Calculated properties

compound; symmetry; system; functional; net spin moment [μB per atom]
Ti₃Cu₄; I4/mmm, No. 139; -2% biaxial strain in the (001) plane; r2SCAN; 0.07